Relaxed structures from a DFT study of Se on S's site next to interstitial H in MoS2 (P63/mmc); 2H polytype, at the measured lattice

They can include metastable forms, forms that only their symmetry keeps from distorting, and reference structures, such as a clean host or a free molecule. Many lattices were held, and may come from another functional. Learned potentials proposed many of the starting structures, and made any amorphous part.

A supercell with the defect (1 H, 40 Mo, 79 S and 1 Se atoms, charge +1), relaxed in r2SCAN:
121
Lattice="12.676 0 0 1.5845 -2.7444 -12.324 1.5845 13.7222 0" pbc="T T T"
Se 9.505 9.151 -10.923
S 3.163 -1.82 -10.794
S 6.319 -1.801 -10.804
S 9.522 -1.801 -10.804
S 12.679 -1.82 -10.794
S 4.745 0.925 -10.798
S 7.92 0.919 -10.797
S 11.095 0.924 -10.797
S 14.26 0.921 -10.797
S 3.166 3.665 -10.799
S 6.331 3.655 -10.798
S 9.505 3.654 -10.795
S 12.679 3.658 -10.798
S 4.749 6.406 -10.798
S 7.908 6.379 -10.805
S 11.102 6.38 -10.805
S 14.261 6.408 -10.798
S 3.167 9.155 -10.798
S 6.309 9.154 -10.805
S 12.701 9.155 -10.805
Mo 1.583 -0.905 -9.238
Mo 4.745 -0.898 -9.238
Mo 7.92 -0.911 -9.245
Mo 11.096 -0.898 -9.238
Mo 3.164 1.839 -9.241
Mo 6.332 1.831 -9.241
Mo 9.507 1.83 -9.24
Mo 12.678 1.834 -9.24
Mo 4.75 4.576 -9.242
Mo 7.913 4.564 -9.239
Mo 11.097 4.565 -9.239
Mo 14.259 4.578 -9.242
Mo 9.505 7.248 -9.25
Mo 3.167 7.326 -9.242
Mo 6.335 7.321 -9.246
Mo 12.675 7.322 -9.246
Mo 4.742 10.069 -9.238
Mo 7.858 10.104 -9.25
Mo 11.152 10.104 -9.25
Mo 14.269 10.069 -9.238
S 9.505 9.152 -7.841
S 1.584 0.923 -7.683
S 4.745 0.928 -7.682
S 7.919 0.916 -7.687
S 11.095 0.927 -7.682
S 3.166 3.668 -7.685
S 6.329 3.655 -7.684
S 9.505 3.654 -7.684
S 12.682 3.659 -7.683
S 4.751 6.408 -7.689
S 7.907 6.386 -7.685
S 11.103 6.387 -7.684
S 14.258 6.41 -7.689
S 6.315 9.15 -7.684
S 3.167 9.152 -7.681
S 12.695 9.151 -7.684
S 4.746 11.903 -7.682
S 7.91 11.918 -7.683
S 11.099 11.918 -7.683
S 14.264 11.903 -7.682
H 9.505 9.154 -6.475
S 1.585 -0.918 -4.637
S 4.754 -0.916 -4.637
S 7.924 -0.914 -4.637
S 11.094 -0.915 -4.637
S 3.169 1.828 -4.637
S 6.338 1.829 -4.638
S 9.509 1.829 -4.637
S 12.678 1.827 -4.636
S 1.586 4.57 -4.636
S 4.754 4.57 -4.637
S 7.923 4.57 -4.637
S 11.095 4.57 -4.636
S 3.17 7.314 -4.637
S 6.336 7.313 -4.638
S 9.509 7.311 -4.633
S 12.68 7.313 -4.637
S 4.752 10.059 -4.637
S 7.921 10.061 -4.633
S 11.096 10.061 -4.634
S 14.263 10.059 -4.637
Mo 1.586 0.912 -3.082
Mo 4.754 0.915 -3.083
Mo 7.924 0.916 -3.084
Mo 11.093 0.914 -3.082
Mo 3.17 3.657 -3.082
Mo 6.339 3.657 -3.082
Mo 9.509 3.658 -3.082
Mo 12.678 3.656 -3.081
Mo 1.586 6.4 -3.082
Mo 4.754 6.4 -3.082
Mo 7.921 6.4 -3.082
Mo 11.096 6.4 -3.082
Mo 3.17 9.144 -3.082
Mo 6.336 9.142 -3.083
Mo 9.509 9.144 -3.077
Mo 12.68 9.143 -3.082
Mo 4.753 11.889 -3.083
Mo 7.924 11.894 -3.083
Mo 11.093 11.893 -3.083
Mo 14.261 11.889 -3.082
S 3.169 1.828 -1.527
S 6.339 1.829 -1.527
S 9.509 1.829 -1.528
S 12.678 1.827 -1.526
S 1.586 4.571 -1.526
S 4.754 4.571 -1.527
S 7.923 4.572 -1.527
S 11.094 4.572 -1.526
S 3.17 7.315 -1.527
S 6.337 7.314 -1.527
S 9.509 7.313 -1.527
S 12.679 7.315 -1.526
S 1.586 10.059 -1.527
S 4.754 10.059 -1.528
S 7.922 10.058 -1.531
S 11.095 10.061 -1.528
S 3.169 12.804 -1.528
S 6.336 12.808 -1.531
S 9.511 12.809 -1.53
S 12.678 12.806 -1.528
